monoclinic ZrO₂, Nb_Zr-Fᵢ associate, charge -2, spin 1, about C1 symmetry, nucleus: Zr with 7 O at 2.03 to 2.30 Å, 3.39 Å from the atom with the most spin | HSE06 | Voronoi atomic spin population ρ 0.008 electrons | s-projected spin magnetization within the atom's PAW sphere 0.001 electrons | Nd↑ − Nd↓ in the atom's PAW sphere 0.006 electrons
amorphous In-Zn oxide (In:Zn = 5:1), O atom (of a hydroxyl; neighbours Zn at 1.97 Å (which has 3 O), In at 2.13 Å (6 O), In at 2.36 Å (6 O); H at 1.048 Å; 1.05 Å from the defect) at interstitial H (charge -1; as a hydroxyl; nearest metals Zn at 2.4 Å, In at 2.6 Å, In at 2.6 Å, In at 2.7 Å and In at 2.9 Å) | HSE06 on r2SCAN geometries (remark: such values missed their lab check; a learned potential made the glass; metals trap two of the electrons, and in HSE06 such forms are almost never as stable as charge +1; includes a lasting rearrangement of the glass; the sign means little, as η is near 1) | ¹⁷O quadrupole coupling constant (C_Q) 1.63 MHz | ηQ 0.68
deposition of solid W from gaseous W(CH₃)₆ and HCOOH by W(CH₃)₆ + 6 HCOOH → W + 12 CO + 15 H₂, with all other species gaseous | rev-vdW-DF2 (remark: this method missed its lab check, putting depositions too far uphill) | electronic energy change of the reaction, ΔE 13.98 eV | reaction Gibbs energy at 200 °C with all gaseous species at partial pressures of 1 bar -1.96 eV | reaction Gibbs energy at 300 °C with all gaseous species at partial pressures of 1 bar -4.59 eV | reaction Gibbs energy at 400 °C with all gaseous species at partial pressures of 1 bar -7.23 eV
gas-phase addition pathway from CrO₂Cl₂ + NH₃ to Cr(NH₂O)(OH)Cl₂ | PW6B95-D3(BJ)//ωB97X-D3(BJ) (remark: not checked against measurements; part of the path wasn't followed, so the barrier may be higher) | H(TS) − H(separated reactants) at 298 K for triplet step 2 of 2 8.8 kJ mol⁻¹
reaction in which HO₂⁻ in water oxidizes the silicon–silicon bond of the Si model cluster Si(SiH₃)(OH)₂-SiH₃, 4 more waters included explicitly, 1 mol dm⁻³ etchant, oxidation proceeds stepwise | PBE0-D3(BJ)/SMD//B3LYP-D4 (remark: this method missed its lab check) | activation free energy at 25 °C (largest rise from the reactants or any earlier minimum) 42.0 kJ mol⁻¹ | log10 of the Eyring rate constant per bond (s⁻¹) at 25 °C and 1 M etchant 5.4
AlAs (F-43m) with Te on 1.56% of the As sites (3.4×10²⁰ cm⁻³), periodic array of neutral dopants, at the undoped r2SCAN lattice, no spin-orbit coupling | r2SCAN (remark: not checked against measurements) | number of free electrons per dopant atom 1
reaction Rh(C2H4)2(acac)* → Rh(C2H4)2* + acac* on Rh(111) precovered with 15.9 Zn per nm², 1.57 nm² cell, acac: acetylacetonate | RPBE//rev-vdW-DF2 (remark: DFT didn't follow the whole path; the reactant is unbound in this method, so this means little) | forward barrier Ea,fwd, referenced to the adsorbed reactant 1.81 eV
amorphous ternary oxide containing gallium and zinc in a mole ratio of 2 to 1, Ga atom (bonded to 4 O; 3.95 Å from the defect) at interstitial H (charge -1; as a hydroxyl; nearest metals Ga at 2.5 Å, Ga at 2.7 Å, Ga at 3.1 Å, Ga at 3.3 Å and Ga at 3.3 Å) | LAK on r2SCAN geometries (remark: such values missed their lab check; a learned potential made the glass; metals trap two of the electrons; includes a lasting rearrangement of the glass; the sign means little, as η is near 1) | ⁷¹Ga quadrupolar coupling constant C_Q -15.7 MHz
a-InGaZnO (In:Ga:Zn = 3:1:1), Zn atom (bonded to 4 O at 1.95 to 2.00 Å), defect-free, melt-quenched sample 6 | LAK on r2SCAN geometries (remark: such values missed their lab check; a learned potential made the glass) | C_Q (e²qQ/h) of ⁶⁷Zn -15.8 MHz
the gas-phase dissociation CrO2Et2 → CrO2Et + C2H5 | B2GP-PLYP-D3(BJ)//ωB97X-D3(BJ) (remark: not checked against measurements; the double hybrid and the other functionals disagree; spin-contaminated) | D_0 3.03 eV
excess chlorine atom in a-W₆₄B₂₀N₁₆, in one cell, at the most stable site, with nearby atoms W 2.45, W 2.49, W 2.66, W 2.73, N 2.77, N 2.81, N 2.81, N 2.82, W 2.93, W 3.09 Å away | r2SCAN (remark: a most stable site has a host atom moved to another place, and a lower one may have been missed; a learned potential made the glass) | Cl Bader charge -0.66 e | est. partial vol. of Cl 16.8 Å^3 | largest shift in a host atom's position (one tungsten atom) 1.72 Å
Si0.5Ge0.5(100)-(2×1), with one Cl on each dimer atom, etch step H(g) → H (on the site's own Si), with the surface's Si-Ge parted (the first reaction of H• near the Si-Ge back bond of (*Ge)(*GeCl)(*Si)SiCl), 1.22 nm² cell | rev-vdW-DF2//r2SCAN+rVV10 (remark: not checked against measurements; one random arrangement of the alloy) | adsorption energy of the reactant in the initial state, negative when bound -0.07 eV | reaction energy ΔEr from the isolated reactants to the product -1.47 eV
layered hexagonal ZnO (flatness imposed) with an Se content of 2.08% on the anion sublattice, Zn₄₈O₄₇Se cell at its equilibrium lattice parameters | PBEsol (remark: not checked against measurements) | a 3.422 Å | lattice constant c 4.536 Å
amorphous In-Ga-Zn oxide (In:Ga:Zn = 1:4:1), O atom (bonded to 2 Ga and 1 Zn; 3.28 Å from the defect) at an O vacancy (charge +2; the missing O was bonded to 2 Ga and 1 Zn; nearest metals Zn at 2.0 Å, Ga at 2.4 Å, Ga at 3.0 Å, Zn at 3.5 Å and In at 3.6 Å) | r2SCAN (remark: such values missed their lab check; a learned potential made the glass) | ¹⁷O quadrupole coupling constant (C_Q) 6.27 MHz | ηQ 0.66
clean AlN(10-10) slab, surface Al atom (bonded to 3 N, and to C of the adsorbate; 0.2 Å above the adsorbate-free surface's top heavy atom) beside reacted GaEt3 (split into C4H10Ga (on Al and N) and C2H5 (on Al)), adsorbed at a surface density of 1.08 × 10¹⁴ per cm² | HSE06 ΔSCF on r2SCAN+rVV10 geometries (remark: its lab check passed, but had no case like this; other products may be lower) | binding energy offset of the aluminum 2p3/2 photoemission peak from the substrate's own peak -0.62 eV
amorphous InGaZnO₄ (a-InGaZnO₄), O atom (bonded to 2 Ga and 2 Zn; 3.93 Å from the defect) at interstitial H (charge +1; as a hydroxyl; nearest metals In at 2.5 Å, Zn at 2.5 Å, Zn at 2.5 Å, Ga at 2.8 Å and Zn at 3.1 Å) | LAK on r2SCAN geometries (remark: such values missed their lab check; a learned potential made the glass) | ¹⁷O quadrupole coupling constant (C_Q) 3.70 MHz
Co(tmeda)Cl2 adsorbed on Si-terminated CoSi2(111), tmeda: tetramethylethylenediamine | detailed balance with unit sticking on rev-vdW-DF2 (remark: this method missed its lab check on binding energies; some starts fell apart, so it may be short-lived) | log10(k_des/s⁻¹) at 200 °C -5.0 | log10(k_des/s⁻¹) at 300 °C -0.8 | log10(k_des/s⁻¹) at 400 °C 2.1
MoF₆ adsorbed on bare bixbyite-structured In₂O₃(111), 0.56 intact molecules per nm² | r2SCAN+rVV10 (remark: partly dissociated, with a bond stretched by over 18%; at best metastable, as a reacted form is lower in r2SCAN+rVV10; a bond of the surface opens) | net QTAIM charge of the adsorbate -0.55 e | VL shift upon adsorption 0.86 eV
yttrium and molybdenum co-doped HfO₂, monoclinic P21/c polymorph, 6.25% and 3.12% of cation sites respectively, zero external stress, random alloy modelled by one Hf₂₉Y₂MoO₆₄ SQS | LDA (remark: not checked against measurements) | minimum pseudocubic lattice parameter 5.061 Å | intermediate pseudocubic lattice constant 5.154 Å | largest of the three pseudocubic cell lengths 5.222 Å
interstitial O near the a-Al₂O₃/a-InGaZnO₄ interface, d = 6.0 Å from interface 2 into the a-InGaZnO₄, bonded to 2 O (charge +2), bonded to 1 Ga, 3 In and 1 Zn (charge -2) | TASK (remark: one site in one model; shallow levels aren't counted; includes a wider rearrangement of the stack; the defect moves or rebonds away from this site) | q(EF = E_VBM), a-InGaZnO₄ 1 e | charge state of lowest formation energy at the conduction band minimum of amorphous InGaZnO₄ -2 e
cubic AuAl₂ (Fm-3m), Zn_Au center, rich limits from the elemental reference phases or the onset of spontaneous vacancy formation, neglecting secondary compound phases | r2SCAN (remark: not checked against measurements) | dissolution energy of Zn from bulk Zn (Au-rich) 1.43 eV | dissolution energy of Zn from bulk Zn (Al-rich) -0.02 eV
V_Ga near the SiO₂/(1-100)-oriented GaN interface, 1.5 Å into the GaN from interface 2, at a site bonded to 4 N, Fermi level at the VBM of GaN, against α-Ga | HSE06 (remark: one site in one model; the defect moves or rebonds away from this site; a hybrid's energy for a metal is a doubtful reference; not checked against measurements) | E_form(q = +4) 5.65 eV | E_form(q = +3) 5.22 eV | E_form(q = +2) 6.03 eV | E_form(q = +1) 6.69 eV
β-Si₃N₄, Si_N-Si_N associate, defect charge +1, S = 1/2, N positions (3 × Si, d_avg = 1.73 Å) and (3 × Si, d_avg = 1.73 Å), ~C3 point symmetry | HSE06 (remark: this charge is never the stable one) | spin population summed over all N atoms 0.28 electrons | spin population summed over all Si atoms 0.72 electrons
tetragonal ordered Mg₀.₅Zn₀.₅Se (P-4m2), B_Mg center, ordered alloy, chemical potentials referenced to the elemental phases | rev-vdW-DF2 with HSE06 band edges (remark: not checked against measurements) | defect formation energy at mid-gap 3.18 eV | stable charge state q at midgap EF 1 e
amorphous ternary oxide containing indium and gallium in a mole ratio of 1 to 1, Ga atom (bonded to 4 O; 3.54 Å from the defect) at an O vacancy (charge +2; the missing O was bonded to 2 In and 2 Ga; nearest metals Ga at 2.0 Å, Ga at 2.1 Å, In at 2.4 Å, In at 2.5 Å and Ga at 3.2 Å) | r2SCAN (remark: such values missed their lab check; a learned potential made the glass) | ⁷¹Ga quadrupolar coupling constant C_Q -17.1 MHz | ηQ 0.41
clean Pt(111), O atom (bonded to H and C; donating an H bond to O) of intact adsorbed hexafluoroacetylacetone (enol), adsorbed at a surface density of 0.94 × 10¹⁴ per cm² | PBEsol ΔSCF on r2SCAN+rVV10 geometries (remark: not checked against measurements) | core-level O 1s binding-energy shift (relative to O bonded to H and C in gaseous Hhfac, after adding the adsorbate-free surface's work function) -2.56 eV
a-InGaZnO (In:Ga:Zn = 2:1:3), O atom (bonded to 2 In, 1 Ga and 1 Zn at 1.87 to 2.43 Å), defect-free, melt-quenched sample 6 | r2SCAN with semicore states (remark: such values missed their lab check; a learned potential made the glass) | ¹⁷O quadrupole coupling constant (C_Q) -3.27 MHz
m-HfO₂, Ca_Hf-Fᵢ associate, spin magnetic moments of 1 and 0 μB in charge states -2 and -3, respectively, metastable in charge state -2 | DD-r2SCAN (remark: one charge is never the lowest (negative U); such values missed their lab check) | vertical emission energy for radiative electron capture at charge state -2 2.48 eV | vertical defect-to-conduction-band transition energy, initial charge -3 5.79 eV
orthorhombic Si₂N₂O (Cmc2₁), migration of the copper interstitial, path: the lowest for long-range travel along one line, charge 0 | HSE06 (remark: the supercell may bias an open shell's anisotropy; not checked against measurements) | lowest principal component of the activation elastic dipole tensor, transition state minus the orientation average of the ground state (positive if the crystal expands) -2.0 eV | ΔP2 (ΔP1 ≤ ΔP2 ≤ ΔP3), principal values of the saddle-point elastic dipole minus the orientation-averaged ground-state dipole, positive = expansive 1.4 eV | largest eigenvalue of ΔPij = Pij(saddle) − ⟨Pij(ground state)⟩ averaged over orientations (positive for lattice expansion) 3.1 eV
hydroxylated (110) face of rutile SnO₂ with 4.7 terminal OH and 4.7 bridging OH per nm², reaction O-In(acac)2* + H2O → O-In(OH)(acac)* + Hacac (co-reactant's ligand exchange; following O-H* + In(acac)3 → O-In(acac)2* + Hacac; the grafted In is bonded to one O and one OH of the surface), surface supercell of 1.29 nm² | RPBE//r2SCAN+rVV10 (remark: not checked against measurements; other bonds change too; sensitive to the slab's thickness) | E_rxn (separated products vs. separated reactants) -0.15 eV | reaction energy to the adsorbed product state, referenced to the separated reactants, before desorption -0.08 eV | desorption energy of the gaseous product -0.07 eV
[Ru(C₃H₂O₄)(OH)(H₂O)₄]⁻(aq), octahedral, singlet, ligand bound by 1 carboxyl O; ligand, in any protonation state: malonate | B3LYP-D4/C-PCM with no outer waters | length of the O–H bond to the most positive H atom 0.972 Å | E_ZPE 440.7 kJ mol⁻¹ | ruthenium coordination number (CN) 6
gaseous V(NMe2)3, name: tris(dimethylamido)vanadium | binary-encounter-Bethe (BEB) theory on G0W0 levels//ωB97X-D3(BJ) (remark: not checked against measurements) | total ionisation cross section σ_ion for 50 eV electrons 29.9 Å² | total ionisation cross section σ_ion for 70 eV electrons 31.5 Å² | total ionisation cross section σ_ion for 100 eV electrons 30.7 Å² | total ionisation cross section σ_ion for 200 eV electrons 24.4 Å² | total ionisation cross section σ_ion for 500 eV electrons 14.4 Å² | total ionisation cross section σ_ion for 1000 eV electrons 8.75 Å²